Calculated properties

r2SCAN predicts that CoRhGe in Pnma has a crystal density of 10.01 g/cm^3, an E_hull (compound itself excluded from the hull) of 130 meV atom⁻¹, an E_coh of 4.92 eV atom⁻¹ and a density of states at the Fermi level of 0.67 per eV per atom.

r2SCAN predicts that LuZrPd₂ in Pmmn has a calculated band gap Eg of 0.00 eV.

r2SCAN+rVV10 predicts that 2H-tantalum ditelluride (remark: the magnetic order is undecided) has a largest site-resolved magnetic moment of 0.43 μB, a Js of 0.10 T, a magnitude of the spin polarisation of the Fermi-level density of states of 15 % and a ferromagnetic stabilization energy relative to the lowest competing magnetic order of 1.2 meV per magnetic atom.

learned potential, on a structure that it relaxed and DFT didn't predicts that the (11-21) surface of YIrSn in P-62m has a C adsorption energy from a machine-learned potential (structure relaxed with the same potential) of 2.08 eV.

r2SCAN+rVV10 gives Th₂ZnP₂O₂ in P4̄m2 a crystal density of 8.24 g/cm^3, an E_hull (compound itself excluded from the hull) of -13 meV atom⁻¹ and an E_coh of 6.32 eV atom⁻¹.

r2SCAN+rVV10 gives Ta₂NbBi(001) in P4/mmm a surface formation energy of 0.34 J m-2.

r2SCAN gives TiGeSb in Pnma a formation energy of -0.40 eV atom⁻¹.

r2SCAN gives Zr₇Pd₁₃ in P4/mmm a crystal density of 9.69 g/cm^3, an E_hull (compound itself excluded from the hull) of 11 meV atom⁻¹, an E_coh of 5.43 eV atom⁻¹ and a density of states at the Fermi level of 0.52 per eV per atom.

PBE gives Ru (101̄2) twin interface containing Nb solute a work of separation per unit area of 5.44 J m-2, an embrittling potency of -0.040 eV per solute, an E_seg of the least bound solute of -0.700 eV and a grain-boundary expansion eGB of 0.532 Å.

r2SCAN predicts that Hg₃Cd in P6₃/m has a crystal density of 11.80 g/cm^3, an E_coh of 0.59 eV atom⁻¹ and a density of states at the Fermi level of 0.299 per eV per atom.

VASP (LDA) gives Tl knocked out of GaP a minimum incident electron energy to displace an atom of 757 keV, an energy stored in the Frenkel pair of 6.39 eV, a recombination barrier of 0.117 eV and an Ω_rel (pair) of -2.28 Å^3.

r2SCAN predicts that Ra2FeNbO6 in P63mc has a volume per atom of 14.8 Å³ per atom.